Computed values

## Pb₅STe₃Se in Imm2
SevenNet-l3i5 (machine-learned potential) results
volume per atom: 32.6 Å³ per atom